crystal; symmetry; system; theory; result
TaSn2S2Se4; C2/m; +1.5% shear strain between [010] and [100]; r2SCAN+D3(BJ); "average nearest-neighbor distance 2.576 Å; shortest S–neighbor distance in the first coordination shell 2.556 Å; maximum first-shell bond length around sulfur 2.610 Å"
MgSnO2; Imma; using the CdSnO2 cell parameters; HSE06+D3; "average nearest-neighbor distance 2.074 Å; average Mg-site bond length (4 nearest neighbors) 2.023 Å"
In2Al3N3P2; R3m; using the Ga2Al3N3P2 cell parameters; r²SCAN; "average nearest-neighbor distance 1.995 Å; mean first-shell distance at the In site 2.082 Å"
Ba2FeO5; I4mm; 120° spin spiral; GGA-PBEsol; average nearest-neighbor distance 1.981 Å
Ti2S; P63/mmc; using the Ti2Se cell parameters; r²SCAN; "average nearest-neighbor distance 2.538 Å; average S-site bond length (6 nearest neighbors) 2.538 Å"
Sc4S3; Cmmm; -4.5% biaxial strain in (001), no Poisson relaxation; r²SCAN; "average nearest-neighbor distance 2.461 Å; shortest S–neighbor distance in the first coordination shell 2.439 Å; maximum first-shell bond length around sulfur 2.524 Å"
Ta3Re4Si; Pmmm; on the lattice of V3Re4Si; r²SCAN; "average nearest-neighbor distance 2.567 Å; average Ta-site bond length (8 nearest neighbors) 2.616 Å"
Hf3S3Se2Te; Cm; on the lattice of Mo3S3Se2Te; r2SCAN+D3(BJ); "average nearest-neighbor distance 2.503 Å; average Hf-site bond length (6 nearest neighbors) 2.578 Å"
BaPtIrSi2; I-4m2; using the BaPtIrGe2 cell parameters; r²SCAN; "average nearest-neighbor distance 2.636 Å; average Si-site bond length (4 nearest neighbors) 2.416 Å"
Zr2SnTiTe8; C2/m; +3% biaxial strain in (001), no Poisson relaxation; r2SCAN+D3(BJ); "average nearest-neighbor distance 2.865 Å; shortest Ti–neighbor distance in the first coordination shell 2.807 Å; maximum first-shell bond length around titanium 2.863 Å"
NbHfPt2Se8; C2/m; using the NbHfPt2S8 cell parameters; r2SCAN+rVV10; "average nearest-neighbor distance 2.528 Å; average Se-site bond length (3 nearest neighbors) 2.533 Å"
Sn2SeTe; -; sheet; rev-vdW-DF2; "average nearest-neighbor distance 2.864 Å; vertical distance between the top and bottom atoms 9.205 Å; a 4.373 Å; b 4.503 Å; mean first-shell distance at the Sn site 2.890 Å"
K3TaSeTe3; R3m; +1% uniaxial strain along [0001], other dimensions held; HSE; "average nearest-neighbor distance 2.807 Å; shortest Se–neighbor distance in the first coordination shell 2.360 Å; maximum first-shell bond length around selenium 2.360 Å"
ZrCrAs; Pnma; using the ZrCrP cell parameters; r²SCAN; "average nearest-neighbor distance 2.533 Å; average As-site bond length (9 nearest neighbors) 2.611 Å"
LaNi3PtAl6; Amm2; using the LaNi3PtGa6 cell parameters; r²SCAN; "average nearest-neighbor distance 2.523 Å; mean first-shell distance at the Al site 2.710 Å"
NbPSe; P4/nmm; using the UPSe cell parameters; GGA-PBEsol; "average nearest-neighbor distance 2.705 Å; average Nb-site bond length (9 nearest neighbors) 2.837 Å"
W4SeTe7; Pm; uniaxially strained by +2.4% along [100], zero transverse strain; r2SCAN+rVV10; "average nearest-neighbor distance 2.686 Å; shortest Te–neighbor distance in the first coordination shell 2.722 Å; maximum first-shell bond length around tellurium 2.764 Å"
Ti2ZrMoSe8; C2/m; +3% biaxial strain in the (100) plane, other dimensions held; r2SCAN+rVV10; "average nearest-neighbor distance 2.591 Å; shortest Se–neighbor distance in the first coordination shell 2.564 Å; maximum first-shell bond length around selenium 2.687 Å"
PtAlIn; P4/nmm; uniaxially strained by +2.25% along [100], zero transverse strain; r²SCAN; "average nearest-neighbor distance 2.639 Å; shortest Al–neighbor distance in the first coordination shell 2.551 Å; maximum first-shell bond length around aluminum 2.577 Å"
BaMg6Cu2Au2; Amm2; using the BaMg6Ag2Au2 cell parameters; r²SCAN; "average nearest-neighbor distance 2.833 Å; average Cu-site bond length (8 nearest neighbors) 2.814 Å"
Au2GaSe3; Cc; -; GGA-PBEsol; "average nearest-neighbor distance 2.465 Å; a 7.057 Å; b 12.41 Å; c lattice constant 7.044 Å; conventional unit cell angle β 108.8 °; average Se-site bond length (4 nearest neighbors) 2.515 Å"
HfAg3; P4/nmm; using the TiAg3 cell parameters; r²SCAN; "average nearest-neighbor distance 2.859 Å; average Hf-site bond length (12 nearest neighbors) 2.959 Å"
C2H10N2OSe3W; P21/c; using the C2H10N2OS3W cell parameters; HSE06+D3; "average nearest-neighbor distance 1.326 Å; mean first-shell distance at the Se site 2.385 Å"
RbSeO4F; P-1; using the RbSO4F cell parameters; GGA-PBEsol; "average nearest-neighbor distance 1.753 Å; average Se-site bond length (3 nearest neighbors) 1.635 Å"